DFT results

[r2SCAN meta-GGA] tetragonal Sc5GeS4 (I4/m), (100) surface plane, 8.2 Å film: specific surface energy = 0.99 J/m²
[DFT (PBEsol)] orthorhombic Cu2CdSiS2Te2 (Fmm2): bulk modulus = 66 GPa
[DFT-LDA] tetragonal Y5AgCu2 (I4/mcm), C_i^× defect, 32-atom cell: DOS near EF (about ±0.4 eV) = 1.146 states/eV per atom
[r2SCAN meta-GGA] Au4Hf2ZrSn4 (Fmm2), Bi substituting for Sn (site 1 of 2), 1 in 12: energy of substitution = 1.05 eV
[TM] tetragonal LaRhPdP2 (P4/nmm), (100) surface plane, 4.2 Å film (remark: doubtful: it includes the strain energy of another functional's geometry): specific surface energy = 1.44 J/m²
[r2SCAN meta-GGA] rhombohedral LaPtNiAl (R3m): DOS near EF (about ±0.4 eV) = 0.556 states/eV per atom
[r2SCAN meta-GGA] hexagonal Ti4GaGeN2 (P-6m2), (11-20) surface plane, 6.0 Å film: electron work function = 3.53 eV
[r2SCAN+D3(BJ)+SOC] trigonal Hf3Zr2TiN6 (P-3m1), P_N defect (site 3 of 3), 1 in 24 (remark: doubtful: it includes the strain energy of another functional's geometry): energy of substitution = 3.03 eV
[rVV10] monoclinic NbPtS2Se2 (Pm), two-dimensional (2D) nanosheet, 1 layer (remark: doubtful): electron work function = 5.26 eV
[HSE06 hybrid DFT] CsMgTlTe2 (C2/m), (010) surface, 9.4 Å film: theoretical bandgap energy = 2.53 eV
[optB88-vdW] 2H-NbSe2 (P63/mmc), Sc substituting for Nb, 12.5% Sc (remark: doubtful: the cells may differ in a second way, such as a distortion that only some of them made, so their differences needn't come from the stated change): DOS near EF (about ±0.4 eV) = 0.607 states/eV per atom
[r2SCAN meta-GGA] monoclinic Sn2Pb2HgSe5 (Cm): density = 7.435 g/cc, b-axis length = 4.240 Å, length of lattice vector c = 10.38 Å, Pb–neighbour distance averaged over the 6 closest atoms = 3.079 Å
[HSEsol] Y4Ni4Ga (C2/m): theoretical bandgap energy = 0.00 eV
[r2SCAN meta-GGA] monoclinic YCuAs2 (C2/m), O_i^× defect, 32-atom cell: DOS near EF (about ±0.4 eV) = 0.149 states/eV per atom
[TASK] cubic K2SiH6 (Fm-3m): theoretical max. energy gap near EF = 4.399 eV, theoretical ε(lowest unoccupied) − ε(highest occupied) = 4.399 eV
[rVV10] monoclinic Ti2Pt3S5Se5 (Cm), two-dimensional (2D) nanosheet, 2 layers (remark: doubtful): electron affinity χ = 5.64 eV
[r2SCAN+D3(BJ)] 1T-TiTe2 (P-3m1), two-dimensional (2D) nanosheet, 1 layer: E_form = -0.72 eV atom⁻¹
[r2SCAN+D3(BJ)] trigonal HfPt4Se10 (P-3m1), Va_Pt^× defect (site 1 of 2), 45-atom cell, from the pure elements: formation energy E_f = 3.56 eV
[BEEF-vdW] orthorhombic CdVO3 (Pnma), (100) surface plane, 14.3 Å film: electron affinity χ = 3.76 eV
[HSE12s] cubic ZrCo2Al (Fm-3m), (110) surface plane, 10.6 Å film: near-EF spin polarization = -33.29 %, highest spin moment of any atom = 1.763 Bohr magnetons
[HISS] hexagonal V4InC2Sb (P-6m2), (11-20) surface plane, 7.7 Å film (remark: doubtful: it includes the strain energy of another functional's geometry): specific surface energy = 1.88 J/m²
[DFT-LDA] InGaS2 (C2/c), (001) surface, 11.9 Å film: theoretical bandgap energy = 1.09 eV
[DFT (PBEsol)] hP16-WB3, O_B defect, 1 in 36: DOS near EF (about ±0.4 eV) = 0.138 states/eV per atom
[DFT (PBEsol)] Al5P2Sb3 (R3m), (11-20) surface, 8.3 Å film: specific surface energy = 0.60 J/m²
[MS0] trigonal LiZrMn2Se6 (P-3m1): DOS near EF (about ±0.4 eV) = 0.287 states/eV per atom, near-EF spin polarization = 90.52 %, highest spin moment of any atom = 3.699 Bohr magnetons
[SevenNet-l3i5 (machine-learned potential)] U2N3 (P-3m1), (10-11) surface, 8.3 Å film: specific surface energy = 1.17 J/m²
[r2SCAN meta-GGA] monoclinic Ta3Nb2Te4 (Cm) (remark: doubtful: it relaxed to a cell whose proportions differ from the given one's by over 8%): mean atomic volume = 23.7 Å³/atom
[DFT (PBEsol)] orthorhombic Sr2Au3Al (Pmm2): bulk modulus = 55 GPa
[DFT (PBEsol)] tetragonal Nb4WMo3 (P4/mmm), Mn_Mo defect (site 1 of 2), 1 in 12: DOS near EF (about ±0.4 eV) = 0.670 states/eV per atom
[r2SCAN+D3(BJ)] Hf5S4Se6 (P-1), As substituting for S (site 2 of 2), 1 in 8: cell length a = 3.700 Å, b-axis length = 7.056 Å, length of lattice vector c = 14.18 Å, average bond length at the dopant site (3 nearest neighbors) = 2.634 Å, relative change in volume per atom = -0.770 %
[vdW-DF2] monoclinic Ni2CuAl3 (P2_1/m), Al_Ni^× defect (site 1 of 2), 24-atom cell, from the pure elements (remark: doubtful: it includes the strain energy of another functional's geometry): formation energy E_f = 2.53 eV
[MACE-MPA-0+D3(BJ) (machine-learned potential)] monoclinic SnTeS4 (C2/m), two-dimensional (2D) nanosheet, 5 layers: energy of cleavage = 0.27 J/m²